First-principles data

Q: What does HISS give for Co3NiPt4 in P1 (remark: doubtful: it includes the strain energy of another functional's geometry)?
A: The mixing energy relative to NiPt and CoPt in the C2/m structure is -15.79 meV atom⁻¹.